{"formula": "interstitial C in the coincidence interface between Ta-terminated WC-type TaN(0001) and Si-terminated CoSi2(111)", "case": "one solute atom per 0.86 nm², matched at 7:12 surface cells, rotated by 10.9°, TaN strained by -2.2% and -2.2%", "xc": "DFT-PBEsol", "remark": "not checked against measurements; an idealized interface, with no sites tried inside the TaN; it's nearly two separate defects in one place", "segregation energy from its most stable form, which pushes one Co off its site into an interstice, in bulk CoSi2 (negative if bound) (most stable site) [eV]": -1.59}